{"compound": "K3O4V", "space_group": "I-42m", "system": "(001) in-plane biaxial strain of +1%", "method": "r2SCAN meta-GGA", "lowest optical phonon frequency at Γ (imaginary shown as negative) [cm^-1]": 57.78, "average high-frequency dielectric constant": 2.476, "mean long-wavelength refractive index": 1.574, "extraordinary minus ordinary refractive index": -0.004}
{"compound": "Cd4Zn3Se7", "space_group": "R3m", "method": "PET-OMat-S (machine-learned potential)", "lowest optical phonon frequency at Γ (imaginary shown as negative) [cm^-1]": 21.94, "κl,avg (300 K) [W m⁻¹ K⁻¹]": 4.066, "κL (⊥ c, 300 K) [W m⁻¹ K⁻¹]": 4.064, "κL along the c axis at 300 K [W m⁻¹ K⁻¹]": 4.071, "direction-averaged lattice contribution to the thermal conductivity at 300 K with every element isotopically pure [W m⁻¹ K⁻¹]": 4.141}
{"compound": "Y2CuO2", "space_group": "I4/mmm", "system": "on the lattice of Y2AuO2", "method": "r2SCAN meta-GGA", "lowest optical phonon frequency at Γ (imaginary shown as negative) [cm^-1]": 65.15}
{"compound": "GaAl3As2Bi2", "space_group": "P3m1", "system": "on the lattice of GaAl3As2Sb2", "method": "DFT (PBEsol)", "lowest optical phonon frequency at Γ (imaginary shown as negative) [cm^-1]": 25.52}
{"compound": "ordered HgSn0.5Ge0.5P2", "space_group": "I-4", "system": "in the Hg2SnSiP4 lattice", "method": "r2SCAN meta-GGA", "lowest optical phonon frequency at Γ (imaginary shown as negative) [cm^-1]": 36.32}
{"compound": "BiSbSeTe2", "space_group": "C2/m", "method": "r2SCAN+D3(BJ)", "lowest optical phonon frequency at Γ (imaginary shown as negative) [cm^-1]": 37.58}
{"compound": "delafossite PdCoO2", "space_group": "R-3m", "method": "PET-OMat-S (machine-learned potential)", "lowest optical phonon frequency at Γ (imaginary shown as negative) [cm^-1]": 157.0}
{"compound": "HfO6Sn2", "space_group": "P-31m", "method": "vdW-DF3-opt1", "lowest optical phonon frequency at Γ (imaginary shown as negative) [cm^-1]": 95.28}